Calculated properties

initially bare α-Al2O3(0001), after adsorbing 2.9 HCl per nm², 1.37 nm² cell by r2SCAN+rVV10 -> number of severed backbonds in the slab cell 0.0
pristine m-HfO2(-111) after substitution of S for 6.9 O/nm², cell area 1.31 nm² by r2SCAN+rVV10 (remark: a rebuilt layer, which a real surface needn't reach) -> number of severed backbonds in the slab cell 3